CAN-type SiO2 at 365 K and 1.5 bar by PBE-D3(BJ) => framework energy relative to the quartz phase 10.4 kJ/mol per T